At the DFT-PBE level, monoclinic B2GaInSb4 (#8) shows an average bond length from B to its 4 closest atoms of 2.388 angstrom.

According to DFT-PBEsol, monoclinic AlBN2 (#8) has an average bond length from B to its 4 closest atoms of 1.651 angstrom and an average bond length from Al to its 4 closest atoms of 1.838 angstrom.

According to DFT-PBEsol, orthorhombic Al2BN3 (#36) has an average bond length from B to its 4 closest atoms of 1.604 angstrom.